Computed values

| formula | case | theory | remark | result |
|---|---|---|---|---|
| a-In-Zn-O (cation ratio In:Zn = 1:5) | Zn atom (bonded to 4 O; 3.99 Å from the defect) at interstitial H (charge -1; as H on metal; nearest metals Zn at 1.6 Å, In at 1.9 Å, Zn at 2.2 Å, Zn at 3.1 Å and In at 3.2 Å) | r²SCAN | such values missed their lab check; a learned potential made the glass; usually not the lowest form at this charge; includes a lasting rearrangement of the glass | quadrupole coupling C_Q of ⁶⁷Zn 23.2 MHz; field-gradient asymmetry η 0.58 |
| a-Ga-Zn-O (cation ratio Ga:Zn = 1:1) | Zn atom (bonded to 4 O; 2.94 Å from the defect) at an O vacancy holding one H (charge +1; as H on metal; the missing O was bonded to 1 Ga and 3 Zn; nearest metals Zn at 1.7 Å, Zn at 2.0 Å, Ga at 2.1 Å, Zn at 2.9 Å and Ga at 3.4 Å) | HSE06 on r2SCAN geometries | such values missed their lab check; a learned potential made the glass | quadrupole coupling C_Q of ⁶⁷Zn 25.5 MHz |